1. amorphous InGaZnO₄ cooled from the melt at 3 K/ps, In atom (bonded to 6 O at 2.11 to 2.45 Å), quenched sample no. 8, free of defects: HSE06 on r2SCAN geometries (remark: such values missed their lab check, which had only other elements; a learned potential made the glass) nuclear quadrupole interaction constant C_Q(¹¹⁵In) 241 MHz
2. amorphous In₂O₃, In atom (bonded to 5 O at 2.06 to 2.22 Å), quenched sample no. 2, free of defects: HSE06 on r2SCAN geometries (remark: such values missed their lab check, which had only other elements; a learned potential made the glass) nuclear quadrupole interaction constant C_Q(¹¹⁵In) 242 MHz
3. amorphous In-Ga-Zn-O (In:Ga:Zn = 4:2:3), In atom (bonded to 6 O; 2.77 Å from the defect) (the higher in coupling of 2 such) at interstitial H (charge -1; as a hydroxyl; nearest metals Zn at 2.4 Å, Zn at 2.6 Å, Ga at 2.7 Å, In at 2.8 Å and In at 2.8 Å): HSE06 on r2SCAN geometries (remark: such values missed their lab check, which had only other elements; a learned potential made the glass; metals trap two of the electrons, and in HSE06 such forms are almost never as stable as charge +1) nuclear quadrupole interaction constant C_Q(¹¹⁵In) 131 MHz
4. amorphous In-Ga-Zn-O (In:Ga:Zn = 2:1:1), In atom (bonded to 5 O at 2.09 to 2.28 Å), quenched sample no. 4, free of defects: r2SCAN (remark: such values missed their lab check, which had only other elements; a learned potential made the glass) nuclear quadrupole interaction constant C_Q(¹¹⁵In) 209 MHz, quadrupolar asymmetry parameter ηQ 0.40